According to r2SCAN, Ac2HgS4 (C2/m, no. 12) has a calculated energy band gap of 2.64 eV.